Simulation summary

Within HSE06, a defect pair of Sr on the Hf site and Nb on the Hf site in monoclinic HfO2 (charge 0, spin 1/2, about C1 symmetry, nucleus: Hf with 7 O at 2.03 to 2.22 Å, 3.08 Å from the atom with the most spin) (remark: this charge is never the stable one) is found to have a spin density integrated over the atom's Voronoi cell of -0.004 electrons and an atomic d spin population ρd (PAW sphere) of -0.003 electrons.